First-principles data

Crystal & Space group & System & Method & Vacuum work function [eV] \\
\hline
orthorhombic ThWSi2 & Pnma & (110) facet & LDA & 3.99 \\
TbAl4 & Imma & (011) surface & r²SCAN & 4.32 \\